Rb2TlMoCl6 [No. 11]
functional: r²SCAN+U+rVV10
mean Bader effective charge QB of Rb: 0.88 e
mean Bader effective charge QB of Tl: 0.76 e
mean Bader effective charge QB of Mo: 1.74 e
mean Bader effective charge QB of Cl: -0.71 e

CoSbS3 [No. 62]
functional: r2SCAN meta-GGA
mean Bader effective charge QB of Co: 0.82 e
mean Bader effective charge QB of Sb: 1.24 e
mean Bader effective charge QB of S: -0.69 e